Simulation summary

crystal	space group	system	method	result
TaRuAl2	I-4m2	-	r²SCAN	resistivity times mean free path, ρλ (in the basal plane) 27.42 10⁻¹⁶ Ω m²; resistivity times mean free path, ρλ (along c) 7.059 10⁻¹⁶ Ω m²
CaCuO2	P4/mmm	-	PBE	resistivity times mean free path, ρλ (in the basal plane) 12.71 10⁻¹⁶ Ω m²; resistivity times mean free path, ρλ (along c) 914.3 10⁻¹⁶ Ω m²
B2 MgAg	Pm-3m	biaxial ε∥ = +3%, (001) plane	PBEsol	resistivity times mean free path, ρλ (in the basal plane) 9.176 10⁻¹⁶ Ω m²; resistivity times mean free path, ρλ (along c) 9.101 10⁻¹⁶ Ω m²; energy relative to the unstrained cell 7.407 meV/atom
AgCuAl3	P3m1	-	PBEsol	resistivity times mean free path, ρλ (in the basal plane) 12.68 10⁻¹⁶ Ω m²; resistivity times mean free path, ρλ (along c) 13.47 10⁻¹⁶ Ω m²; Poisson's ratio (Hill average) 0.367; longitudinal speed of sound in a polycrystal 5.178 km/s; transverse speed of sound in a polycrystal 2.372 km/s; elastic Debye temperature 315.9 K